First-principles data

| Compound | System | Theory | Remark | Result |
|---|---|---|---|---|
| gaseous VCl3(NMe2) | name: trichloro(dimethylamido)vanadium | r2SCAN-D4//ωB97X-D3(BJ) | not checked against measurements | vertical ionization energy 8.04 eV; vertical electron affinity 1.93 eV; adiabatic electron affinity 2.47 eV; anion vertical detachment energy 2.80 eV |
| CF2 adsorbed on bare anatase TiO2(101) | coverage 0.86 per nm², intact | r2SCAN+rVV10 | not checked against measurements; at best metastable, as a reacted form is lower in r2SCAN+rVV10 | adsorption energy (negative if bound) -1.61 eV |
| the gas-phase dissociative ionization e⁻ + TiCp(OH) → Ti(OH)⁺ + Cp + 2 e⁻ | - | B2GP-PLYP-D3(BJ)//ωB97X-D3(BJ) | not checked against measurements | thermochemical threshold energy at 0 K 11.10 eV |
| beta-Si3N4 | Se atom occupying a N lattice site, charge +1, on the N site with 3 Si at 1.73 to 1.74 Å, atom: Si with 4 N at 1.68 to 2.13 Å and 1 Se at 2.31 Å, 2.3 Å from the defect | r2SCAN ΔSCF | such values missed their lab check; the frozen core may make Si's shifts 10 to 20% too large | core-level Si 2p binding-energy shift (relative to the perfect crystal) 0.79 eV; initial-state part of the Si 2p shift (relative to the perfect crystal) 1.07 eV; final-state (screening) part of the Si 2p shift (relative to the perfect crystal) -0.28 eV |
| Al(CH3)2ClF adsorbed on RhAl(110) exposing both Al and Rh atoms | - | rev-vdW-DF2 | this method missed its lab check | formation energy (against Al(s), CH4(g), HCl(g), HF(g) and H2(g)) -2.69 eV |
| reduced-density amorphous InGaZnO4 (ρ = 5.24 g cm⁻³) | O atom (neighbours In at 2.10 Å (which has 4 O), In at 2.11 Å (6 O), In at 2.15 Å (5 O); 3.28 Å from the defect) at an O vacancy (charge +1; the missing O was bonded to 1 In and 2 Zn; nearest metals Zn at 1.7 Å, In at 2.2 Å, Zn at 2.3 Å, Zn at 3.7 Å and In at 4.0 Å) | LAK on r2SCAN geometries | a learned potential made the glass; this form is never the stable one in HSE06 | net s spin on the atom (in its PAW sphere) 0.008 electrons; net p spin on the atom (in its PAW sphere) 0.087 electrons |
| the gas-phase dissociation AlMe2Et → AlMeEt + CH3 | - | B2GP-PLYP-D3(BJ)//ωB97X-D3(BJ) | not checked against measurements | bond dissociation energy at 0 K 3.43 eV |
| gas-phase reaction Ru(C6H6)(chd) → Ru(C6H6) + chd | chd: 1,3-cyclohexadiene | a collision-limit estimate on PBE0-D3(BJ) with Lindemann falloff | not checked against measurements; the products need a change of spin | log10 of an upper bound on the rate constant in s⁻¹ (300 °C, in 100 Pa of N2) -11.0 |
| non-crystalline In–Ga–Zn oxide with [In]:[Ga]:[Zn] = 1:3:2 | H atom (of a hydroxyl; nearest O at 0.971 and 2.54 Å; its O has Ga at 1.99 Å (which has 5 O), Ga at 2.02 Å (4 O), In at 2.43 Å (5 O)) at an O vacancy holding two H (charge +2; as one H on metal and a hydroxyl; the missing O was bonded to 2 In, 1 Ga and 1 Zn; nearest metals Ga at 1.7 Å, In at 2.2 Å, Zn at 2.6 Å, In at 2.7 Å and Ga at 3.7 Å) | LAK on r2SCAN geometries | such values missed their lab check, which had only other elements; a learned potential made the glass | quadrupole coupling C_Q of ²H 0.285 MHz; field-gradient asymmetry η 0.03 |
| adsorbate-free amorphous HfO2 | reaction Hf* + MoF6(g) → [1 Mo in Hf's place, with 2 F adsorbed]* + HfF4(g) at a top Hf atom (originally bonded to 5 O), surface unit cell of 1.19 nm² | ωB97M-V//r2SCAN+rVV10 | not checked against measurements; one patch of a glass that a learned potential made | reaction energy of the conversion -3.76 eV |
| dissociation of adsorbed AlH2(CH3) into adsorbed AlH(CH3) and H on the Al/Co-terminated CoAl(110) surface | - | RPBE//rev-vdW-DF2 | - | activation barrier from the adsorbed reactant 0.01 eV; energy of the transition state relative to the gas-phase reactant -3.10 eV |
| antiperovskite Sc3InN | - | r2SCAN + Boltzmann transport with electron-phonon scattering | this method missed its lab check | phonon-limited resistivity at 295 K 21.0 μΩ cm; electron mean free path at 295 K, as ρλ over the phonon-limited resistivity 9.48 nm |
| polar orthorhombic (Pca21) ZrO2 with Ce on 6.25% of the cation sites | uniform cation-plane-crossing switching path through Pbcm (oxygen crosses), (111) film, ε_biax = -2%, one quasirandom Zr30Ce2O64 cell | r2SCAN+rVV10 | this method missed its lab check; real films switch at far lower fields | intrinsic coercive field from the path's steepest slope (forward) 12.7 MV/cm; intrinsic coercive field from the path's steepest slope (backward) 12.1 MV/cm |
| 4L-MoS2 (AbA BcB AbA BaB) | stacking order: bottom → top, anions: uppercase | r2SCAN+rVV10 | - | lattice constant (fixed at the lone layer's) 3.171 Å |
| pristine rhodium (111) substrate | Cl atom (in Cl4Mo; bonded to Mo, and to 2 Rh of the surface; one of 2 alike) of the adsorbed product of the step MoCl5 → MoCl4* + Cl*, areal coverage of 1.01 per square nanometer | r2SCAN+rVV10 | the product may have lower forms | bond length Cl-Mo 2.49 Å; shortest bond length Cl-Rh (to the surface) 2.57 Å; longest bond length Cl-Rh (to the surface) 2.62 Å; height above the adsorbate-free surface's top heavy atom 2.2 Å |
| otherwise clean Si(001)-2×1, with its top layer of Ge | reaction SiH2CH3* → SiH2* + CH3* (decomposition of an adsorbed fragment; the group's CH3 moves to a surface Ge atom that is two bonds from its site, and its Si atom bonds to a surface Ge atom that is two bonds from its site) at the two atoms of one dimer (Ge-SiH2CH3 and Ge-H), 2.36 nm² cell | r2SCAN+rVV10 | a state with two lone dangling bonds may have a lower, spin-polarized form | length of the new C-Ge bond in the product 1.96 Å; length of the new Si-Ge bond in the product 2.44 Å |